Calculated properties

crystal	symmetry	case	method	remark	result
CaTi5O11(110) surface	No. 62	top layer O, then a half-occupied layer of Ti, 3 O, Ti, O, CaO2, Ti, a half-occupied layer of Ti, O, 2 O, Ti and O	DFT (r2SCAN)	-	O surface-atom displacement along the outward normal, referenced to the slab center -0.10 Å
Be2Ge2AsP3	C2	-	r2SCAN with HSE06 band edges	-	p-type pinning level above the valence band edge -0.25 eV; n-type Fermi-level limit below the conduction band edge 0.07 eV
Sb2O3	No. 56	Cl_O, 8e (0.15, 0.06, 0.86)	hybrid DFT (HSE06)	further charges may be stable	(+/-) transition level above the valence band 2.55 eV; (+/-) transition level below the conduction band 0.65 eV
CsCl-type ThBi(100) surface	-	top layer a half-occupied layer of Th, then Bi	r2SCAN+rVV10	-	average surface stress (fxx + fyy)/2 (positive in tension) -1.5 N/m
Ag2BeGeS4	I-4	(110) surface, ending in half a plane of AgBe over S	DFT (r2SCAN)	-	average surface stress (fxx + fyy)/2 (positive in tension) -0.1 N/m
SrSnO3	Imma	Sm on Sr's site, in the growth that favours it most	r2SCAN with HSE06 band edges	further charges may be stable; The perfect crystal gains by a distortion that a defect or a carrier set off in another calculation, so it is probably unstable at 0 K, and these numbers are for the undistorted form	defect formation energy E^f for a mid-gap Fermi level -0.95 eV
ordered Hf0.5Zr0.5O2	No. 7	Ga_Hf-W_Hf complex, chemically ordered alloy	DFT (r2SCAN)	a level of Ga_Hf–W_Hf may be missing	binding energy Eb for (Ga_Hf–W_Hf)^{••} formed from Ga_Hf^{×} + W_Hf^{••} (energy cost of separating the pair) 0.44 eV; binding energy Eb for (Ga_Hf–W_Hf)^{•} formed from Ga_Hf′ + W_Hf^{••} (energy cost of separating the pair) 0.67 eV; binding energy Eb for (Ga_Hf–W_Hf)^{×} formed from Ga_Hf′ + W_Hf^{•} (energy cost of separating the pair) 0.42 eV; binding energy Eb for (Ga_Hf–W_Hf)′ formed from Ga_Hf′ + W_Hf^{×} (energy cost of separating the pair) 0.06 eV; binding energy Eb for (Ga_Hf–W_Hf)′′ formed from Ga_Hf′ + W_Hf′ (energy cost of separating the pair) -0.01 eV
Sc4Te4Se	No. 12	-	r2SCAN+rVV10	-	minimum scandium–selenium bond distance d_min 2.74 Å; minimum scandium–tellurium bond distance d_min 2.86 Å